Computed values

orthorhombic CuHg2GaS4 [No. 40] / DFT (LDA) (remark: doubtful: it includes the strain energy of another functional's geometry) / formation energy -0.51 eV per atom
MnBiO4 [I41/amd], spins up-up-down-down / LDA+U / largest spin moment on one atom 1.624 μB / energy relative to the parallel start 17.57 meV per Mn atom